First-principles data

| Compound | Space group | Case | Functional | Result |
|---|---|---|---|---|
| SiO2 | P21/c | -2.4% biaxial strain in the (001) plane, other dimensions held | DFT-PBEsol | strain-induced change in total energy 0.274 meV atom⁻¹; direction-averaged in-plane stress σip (positive for tension) -0.896 GPa |
| IrRh2Pt | I4/mmm | - | MACE-MPA-0 (machine-learned potential) | heat of formation 0.0 eV per atom |